Calculations on stannite Cu2MnSnSe4 (+2% (001) biaxial strain, out-of-plane dimension fixed) with N12 yield a density of states within about 0.2 eV of the Fermi energy of 0.236 states/eV per atom, a spin polarization ratio near the Fermi energy of 21.52 %, a largest single-site spin moment (m_max) of 3.961 μB, a strain energy Es of 6.243 meV per atom and an average in-plane normal stress (+ tensile, − compressive) of 2.323 GPa.
With vdW-DF2, we obtain for WAlB MAB phase a density of states within about 0.2 eV of the Fermi energy of 0.214 states/eV per atom.
Calculations on TiPt4Al3 intermetallic (P4/mmm) (with the lattice vectors of TiRh4Al3) with N12 yield a density of states within about 0.2 eV of the Fermi energy of 0.561 states/eV per atom.
With DFT-HSE06, we obtain for orthorhombic WB (uniaxial strain ε = +2.4% along [010]) a density of states within about 0.2 eV of the Fermi energy of 0.342 states/eV per atom, an avg. Fermi velocity vF of 7.721 10⁵ m/s, a strain energy Es of 6.484 meV per atom and a σ_uniaxial (tensile > 0) of 8.141 GPa.